Simulation summary

With LDA, we obtain for Hf2C3 (Cmcm) (on the lattice of Hf2B3) a density of states within about 0.2 eV of the Fermi level of 0.272 states/eV per atom.
With mBEEF, we obtain for GaB4AsSb4 (Cm, No. 8) (-3.6% biaxial strain in (001), no Poisson relaxation) a density of states within about 0.2 eV of the Fermi level of 0.051 states/eV per atom.
With rev-vdW-DF2, we obtain for Sn2WS5Se (P3m1, No. 156) a density of states within about 0.2 eV of the Fermi level of 0.187 states/eV per atom.
With r2SCAN-L, we obtain for the Sc-Ag-Zn compound Sc5Ag4Zn (P4/mmm, No. 123) a density of states within about 0.2 eV of the Fermi level of 0.841 states/eV per atom.
Calculations on the lanthanum yttrium bismuth telluride La2YBiTe2 (Imm2, No. 44) with HSE12 yield a density of states within about 0.2 eV of the Fermi level of 0.410 states/eV per atom.
Calculations on the Cr-Pt-Pd-Ni compound Cr4PtPdNi2 (Cmmm, No. 65) (at 10 GPa) with HSE06 yield a density of states within about 0.2 eV of the Fermi level of 0.576 states/eV per atom.
With r2SCAN+SOC, we obtain for B2 CoGa (Pm-3m) (at 5 GPa) a density of states within about 0.2 eV of the Fermi level of 0.591 states/eV per atom and a mean Fermi velocity of 2.724 10⁵ m/s.
Calculations on the Co-Ga compound Co3Ga (Pm-3m, No. 221) ((001) in-plane biaxial strain of +2%) with WC yield a density of states within about 0.2 eV of the Fermi level of 1.577 states/eV per atom, a mean Fermi velocity of 1.523 10⁵ m/s, a spin polarisation near the Fermi level of -82.11 %, a largest spin moment on one atom of 1.465 μB, a magnetocrystalline anisotropy (positive for an easy axis) of -0.002 meV/atom and a magnetocrystalline anisotropy per volume (positive for an easy axis) of -0.024 MJ/m³.
Calculations on Ni2RhAl5 (Imm2) with GGA-PBEsol yield a density of states within about 0.2 eV of the Fermi level of 0.313 states/eV per atom.
With LDA, we obtain for L12 Al3Ti (-2% uniaxial deformation along [110]) a density of states within about 0.2 eV of the Fermi level of 0.574 states/eV per atom, a mean Fermi velocity of 5.223 10⁵ m/s, an energy relative to the unstrained cell of 4.365 meV/atom and a uniaxial stress, positive in tension of -4.532 GPa.
Calculations on Fe2CoNi4 (Imm2) (on the lattice of Fe2PtNi4) with GGA-PBEsol yield a density of states within about 0.2 eV of the Fermi level of 1.068 states/eV per atom, a spin polarisation near the Fermi level of -69.32 % and a largest spin moment on one atom of 2.773 μB.
With LDA, we obtain for AlTi2C MAX phase (P63/mmc, No. 194) (-3% uniaxial deformation along [1-100]) a density of states within about 0.2 eV of the Fermi level of 0.351 states/eV per atom, an energy relative to the unstrained cell of 12.15 meV/atom and a uniaxial stress, positive in tension of -9.736 GPa.
With GGA-PBEsol, we obtain for the Pt-Co-Ni compound PtCo3Ni (R3m, No. 160) (+1.5% uniaxial deformation along [010]) a density of states within about 0.2 eV of the Fermi level of 1.143 states/eV per atom, a spin polarisation near the Fermi level of -71.75 %, a largest spin moment on one atom of 1.807 μB, an energy relative to the unstrained cell of 2.604 meV/atom and a uniaxial stress, positive in tension of 4.671 GPa.
Calculations on TaPtS2Se2 (C2/m, No. 12) with LAK yield a density of states within about 0.2 eV of the Fermi level of 0.576 states/eV per atom.
With r²SCAN, we obtain for the niobium cobalt nickel silicide Nb3CoNi2Si3 (P3m1, No. 156) ((0001) in-plane biaxial strain of -1%) (remark: doubtful: the average over energy may be far from the value at the Fermi level itself, and can even change the other way) a density of states within about 0.2 eV of the Fermi level of 0.490 states/eV per atom.
With r²SCAN, we obtain for the V-Mn compound V7Mn (I4/mmm, No. 139) a density of states within about 0.2 eV of the Fermi level of 1.361 states/eV per atom, an elastic constant C11 of 233.4 GPa, an elastic constant C12 of 232.6 GPa, an elastic constant C13 of 154.0 GPa, an elastic constant C33 of 301.8 GPa and an elastic constant C44 of -0.73 GPa.